DFT results

HSEsol run on Sr8Ca15MnSb16 (space group Cm, monoclinic) finished: formation energy per atom = -1.15 eV per atom
r2SCAN run on Y4Rh9Si5 (space group R-3m, rhombohedral) finished: formation energy per atom = -1.08 eV per atom
r²SCAN+rVV10 run on ZrTeS (space group P21/m, monoclinic) finished: formation energy per atom = -1.41 eV per atom
rev-vdW-DF2 run on tetradymite Bi2Te2S finished: formation energy per atom = -0.30 eV per atom
r2SCAN run on Ru2B3 (space group P63/mmc, hexagonal) finished: formation energy per atom = -0.36 eV per atom
r2SCAN run on HgAl2S4 (space group Fd-3m, cubic) finished: formation energy per atom = -0.97 eV per atom
HSE06 run on NaInTe2 (space group Ibam, orthorhombic) finished: formation energy per atom = -0.71 eV per atom
r²SCAN+rVV10 run on Rb2MgBr4 (space group I4/mmm, tetragonal) finished: formation energy per atom = -1.88 eV per atom